Simulation summary

Compound; Space group; System; Functional; Remark; Result
Al₃Cu₂; #164; Hf on the Al site (Hf_Al) (11-fold site), 1 in 27; r2SCAN+SOC; -; density of states within about 0.4 eV of the Fermi level 0.267 states/eV per atom
Li₂MgN₂Zn; #160; (11-20) surface, 6.9 Å film; SCAN+rVV10; -; electron affinity 2.35 eV
InGa2P2As; P3m1; neutral Ga vacancy (site 3 of 4), 36-atom cell, from the pure elements; DFT-PBEsol; doubtful; formation energy 3.21 eV
Al₇Co₃Ni₂Pt₂; #10; -; DFT-r2SCAN; -; formation energy -0.74 eV/atom